Calculated properties

[DFT-r2SCAN] YNi₄Pt(130) (Cmmm, orthorhombic): surface energy γ = 2.1 J m-2
[DFT-r2SCAN] HfTaV₄(210) (F4̄3m, cubic): surface energy γ = 2.5 J m-2
[DFT-r2SCAN] CdZnSi2As4 (I-4), (102) surface: surface energy γ = 0.7 J m-2
[DFT-r2SCAN] Li₂PdO₃(001) (C2/m, monoclinic): surface energy γ = 1.0 J m-2
[DFT-r2SCAN] Hf₃MnFe₈(011̄2) (P3m1, trigonal): surface energy γ = 2.5 J m-2
[DFT-r2SCAN] BaNi₂Zn(001) (Pmma, orthorhombic), NM calculation: surface energy γ = 0.3 J m-2
[DFT-r2SCAN] BaZn2O3 (Cmcm), (100) surface: surface energy γ = 0.9 J m-2
[DFT-r2SCAN] pyrochlore Cd₂Ru₂O₇(110): surface energy γ = 1.3 J m-2